According to DFT (PBEsol), Fr2AsOF5 (space group I4mm) has a mean clamped-ion dielectric constant of 2.287, a mean long-wavelength refractive index of 1.512 and a Δn (n_e − n_o) of 0.002.
At the DFT (PBEsol) level, trigonal RbKAgRhH₆ (space group P3m1, No. 156) (remark: doubtful) shows a m_h* (harmonic average over directions) of 1.245 m₀.
At the DFT-LDA level, tetragonal CuAgHgSnS₄ (space group I4̄, No. 82) (biaxially strained by +2.25% in the (001) plane) shows a frequency of the lowest Γ-point optical mode (negative values denote imaginary frequencies) of 33.74 cm-1.
According to r2SCAN meta-GGA, triclinic Na₂BeGeSe₃S (space group P1, No. 1) (biaxially strained by +0.75% in the (001) plane) (remark: without LO-TO splitting) has a highest phonon wavenumber at q = 0 (without LO–TO splitting) of 521 cm-1.
At the HSE06 hybrid DFT level, RbBaHgAs (space group F-43m) shows a formation energy per atom of -0.6 eV atom⁻¹.
According to HSE06 hybrid DFT, tetragonal V₂Pb (space group I4/mmm, No. 139) (in the unit cell of Ta₂Pb) has a mean density of states in a window of roughly ±0.2 eV centred on E_F of 0.560 states/eV per atom and an average v_F of 3.757 10⁵ m/s.
At the r2SCAN meta-GGA level, cubic IrRu (space group Pm3̄m, No. 221) shows a mass density of 16.57 g cm⁻³, an average nearest-neighbor distance of 2.672 Å, an a of 3.086 Å and a mean Ru-site bond distance (CN = 8) of 2.672 Å.
At the PET-OMAD-S (machine-learned potential) level, orthorhombic ordered SrSe₀.₂₅Te₀.₇₅ (space group Cmmm, No. 65) shows an atomic volume of 34 Å3/atom.
According to HSE06 hybrid DFT, tetragonal TaS (space group I4₁md, No. 109) (remark: without LO-TO splitting) has a highest phonon wavenumber at q = 0 (without LO–TO splitting) of 396 cm-1.
At the vdW-DF2 level, LaInS2 (space group R3m) shows an electron effective mass of 2.59 m₀.
At the rVV10 level, orthorhombic GaCl (space group Cmcm, No. 63) (+0.8% uniaxial deformation along [001]) shows an a of 3.803 Å, a cell parameter along the c axis of 4.822 Å, a mass density of 3.391 g cm⁻³, an average nearest-neighbor distance of 2.466 Å, a minimum first-shell coordination distance d_min of Cl of 2.466 Å and a longest Cl bond length in the first coordination shell of 2.466 Å.
According to EAM (force field), orthorhombic MgPd₅ (space group Cmmm, No. 65) has an atomic volume of 16 Å3/atom.